{"compound": "tetragonal Hf3Ge2", "space_group": "P4/mbm, tetragonal", "system": "Ru at the Hf position (RuHf) (6-fold site), 1 in every 18 substituted", "method": "DFT-r2SCAN", "lattice constant a [Å]": 7.111, "lattice constant c [Å]": 3.653, "mean distance from the doped site to its 6 nearest neighbours [Å]": 2.691, "change in volume per atom [%]": -1.501}
{"compound": "Sn5Ge11", "space_group": "Pm", "system": "Si substituting for Sn (site 5 of 5), 1 in 10", "method": "DFT-r2SCAN", "lattice constant a [Å]": 7.270, "lattice constant b [Å]": 4.189, "lattice constant c [Å]": 13.72, "mean distance from the doped site to its 4 nearest neighbours [Å]": 2.539, "change in volume per atom [%]": -1.858}
{"compound": "tetragonal CsRbNa2S2", "space_group": "P4mm, tetragonal", "system": "Li at the Na position (LiNa), 1 in every 8 substituted", "method": "DFT-r2SCAN", "lattice constant a [Å]": 4.724, "lattice constant c [Å]": 7.704, "mean distance from the doped site to its 4 nearest neighbours [Å]": 2.706, "change in volume per atom [%]": -1.647}
{"compound": "YbRh2", "space_group": "Fd-3m", "experiment": "a = 7.432 Å (MgCu2 type (C15))", "method": "DFT-PBEsol", "lattice constant a [Å]": 7.408}
{"compound": "BaSr2AlO4F", "space_group": "I4/mcm", "system": "Bi substituting for Sr, 1 in 8", "method": "DFT-HSE06", "lattice constant a [Å]": 6.955, "lattice constant c [Å]": 11.18, "mean distance from the doped site to its 8 nearest neighbours [Å]": 2.725, "change in volume per atom [%]": 1.363}
{"compound": "monoclinic In3SbS6", "space_group": "P21/m, monoclinic", "system": "Hf at the Sb position (HfSb), 1 in every 4 substituted", "method": "DFT-r2SCAN", "lattice constant a [Å]": 10.76, "lattice constant b [Å]": 3.861, "lattice constant c [Å]": 12.72, "mean distance from the doped site to its 7 nearest neighbours [Å]": 2.639, "change in volume per atom [%]": -0.505}
{"compound": "tetragonal iron trigallide (FeGa3)", "space_group": "P42/mnm, tetragonal", "system": "Zr at the Fe position (ZrFe), 1 in every 8 substituted", "method": "DFT-r2SCAN", "lattice constant a [Å]": 6.269, "lattice constant c [Å]": 6.704, "mean distance from the doped site to its 9 nearest neighbours [Å]": 2.617, "change in volume per atom [%]": 6.011}
{"compound": "Co2PdNi", "space_group": "P-6m2", "method": "DFT-r2SCAN", "lattice constant a [Å]": 2.588, "lattice constant c [Å]": 16.46, "density [g/cm³]": 9.841, "mean distance to the nearest neighbour [Å]": 2.478, "shortest distance between two atoms [Å]": 2.439}
{"compound": "Sc3HfC2S2", "space_group": "P3m1", "method": "DFT-r2SCAN", "lattice constant a [Å]": 3.428, "lattice constant c [Å]": 11.95, "density [g/cm³]": 5.485, "mean distance to the nearest neighbour [Å]": 2.394, "shortest distance between two atoms [Å]": 2.287}
{"compound": "Sr3TiFe2O9", "space_group": "P-3m1", "system": "Ru substituting for Fe, 1 in 6", "method": "DFT-r2SCAN", "lattice constant a [Å]": 5.488, "lattice constant c [Å]": 6.723, "mean distance from the doped site to its 6 nearest neighbours [Å]": 1.936, "change in volume per atom [%]": 1.940}
{"compound": "monoclinic Cd6S5Se", "space_group": "P2/m, monoclinic", "system": "Br at the S position (BrS) (site 3 of 3), 1 in every 10 substituted", "method": "DFT-r2SCAN", "lattice constant a [Å]": 6.771, "lattice constant b [Å]": 3.914, "lattice constant c [Å]": 9.591, "mean distance from the doped site to its 6 nearest neighbours [Å]": 2.943, "change in volume per atom [%]": 2.187}
{"compound": "orthorhombic LaTi2B2", "space_group": "Fmmm, orthorhombic", "method": "DFT-PBEsol", "lattice constant a [Å]": 5.458, "lattice constant b [Å]": 5.457, "lattice constant c [Å]": 10.86, "density [g/cm³]": 5.260, "mean distance to the nearest neighbour [Å]": 2.456, "mean distance from Ti to its 4 nearest neighbours [Å]": 2.295}